Calculated properties

Calculations on SrPrIO6 [P-31c] with HSE06 (remark: 4f levels left out) yield a calculated electronic band gap of 4.47 eV.
Calculations on SnTiS3 [P2_1/m, monoclinic] with HSE06 yield a calculated electronic band gap of 0.00 eV.
Calculations on Mn3Fr4F10 [I4/mmm, tetragonal] with HSE06 yield a calculated electronic band gap of 5.15 eV.
Calculations on Fe2CuCsBr8 [C2/m, monoclinic] with r2SCAN+U+rVV10 yield a calculated electronic band gap of 0.80 eV.
With r2SCAN, we obtain for Fe2La2Ge2C [C2/m, monoclinic] a calculated electronic band gap of 0.00 eV.
Calculations on HoTeO3Cl [Pnma, orthorhombic] with HSE06 (remark: 4f levels left out) yield a calculated electronic band gap of 5.29 eV.
With HSE06, we obtain for In10NiS10 [Pbam, orthorhombic] a calculated electronic band gap of 0.33 eV.
Calculations on TiW3P6O24 [P1, triclinic] with HSE06 yield a calculated electronic band gap of 1.26 eV.
Calculations on CoCeO3 [Cmcm, orthorhombic] with HSE06 yield a calculated electronic band gap of 2.18 eV.
Calculations on GaSiS3 [P-31m, trigonal] with HSE06 yield a calculated electronic band gap of 2.22 eV.
With HSE06, we obtain for VAlO4 [Cmcm, orthorhombic] a calculated electronic band gap of 4.75 eV.
Calculations on Ga2La3Ge3 [I4cm, tetragonal] with r2SCAN yield a calculated electronic band gap of 0.00 eV.